DFT results

Compound  System  Method  Remark  Interlayer shear mode of rigid layers [cm-1]  Interlayer breathing mode of rigid layers [cm-1]
bilayer of α-In2Se3-type In2S3 (fourfold side down) on α-In2Se3-type In2S3 (fourfold side up) in AcBbA CbBaC stacking  stacking order: bottom → top, anions: uppercase  optB86b-vdW  not checked against measurements; a layer's own planes slip at some shifts, so it may keep its form only by symmetry  15.5  24.5
bilayer of MoSSe (Se-Mo-S from the bottom) on MoSSe (S-Mo-Se from the bottom) in AbA BaB stacking  stacking order: bottom → top, anions: uppercase  optB86b-vdW  not checked against measurements  20.3  33.3
antiparallel bilayer of WSe2 in AbA CbC stacking  stacking order: bottom → top, anions: uppercase  optB86b-vdW  not checked against measurements  9.9  23.0
bilayer of α-In2Se3 (fourfold side down) on α-In2Se3 (fourfold side up) in AcBbA BaAcB stacking  stacking order: bottom → top, anions: uppercase  rev-vdW-DF2  not checked against measurements  10.7  21.5
antiparallel bilayer of WSi2N4 in AbBcBbA CbBaBbC stacking  stacking order: bottom → top, anions: uppercase  rev-vdW-DF2  not checked against measurements  7.7  25.4
an antiparallel bilayer of BN in Ab Cb stacking  sites lettered from the bottom, anions in capitals  rev-vdW-DF2  not checked against measurements  26.6  84.2
antiparallel bilayer of GaSe in AbbA BaaB stacking  stacking order: bottom → top, anions: uppercase  optB86b-vdW  not checked against measurements  12.7  25.7